First-principles data

Task: estimate the r²SCAN-L result for Ga₃V₂ (No. 2).
Answer: average DOS within approximately ±0.2 eV of the Fermi level 0.430 states/eV per atom

Task: estimate the HISS result for AuCu2Sn4 (C2/m).
Answer: average DOS within approximately ±0.2 eV of the Fermi level 0.309 states/eV per atom

Task: estimate the HSEsol result for orthorhombic tungsten diphosphide.
Answer: average DOS within approximately ±0.2 eV of the Fermi level 0.122 states/eV per atom

Task: estimate the LDA result for TiFe4Ir (F-43m) (spins parallel).
Answer: average DOS within approximately ±0.2 eV of the Fermi level 1.334 states/eV per atom, spin polarization near the Fermi level -3.52 % and highest spin moment of any atom 1.583 μB

Task: estimate the rev-vdW-DF2 result for ordered CuSn₀.₅Ge₀.₅O₃ (No. 25) (-1% (001) biaxial strain).
Answer: average DOS within approximately ±0.2 eV of the Fermi level 0.476 states/eV per atom, strain-induced change in total energy 1.675 meV per atom and direction-averaged in-plane stress σip (positive for tension) -1.849 GPa

Q: What does WC give for A15 Nb3Sn (Pm-3n)?
A: The average DOS within approximately ±0.2 eV of the Fermi level is 1.527 states/eV per atom.

Task: estimate the r²SCAN+rVV10 result for Ag₃Pt (No. 221) (+1.2% shear, axes [001] and [110]).
Answer: average DOS within approximately ±0.2 eV of the Fermi level 0.257 states/eV per atom, average electron speed at the Fermi level 9.355 10⁵ m/s, strain-induced change in total energy 0.371 meV per atom and shear stress τ 0.660 GPa

Q: What does r²SCAN give for Pt5CuP (P4/mmm) (-1.2% uniaxial strain along [100])?
A: The average DOS within approximately ±0.2 eV of the Fermi level is 0.722 states/eV per atom, the strain-induced change in total energy is 0.843 meV per atom and the uniaxial tensile stress (negative in compression) is -1.595 GPa.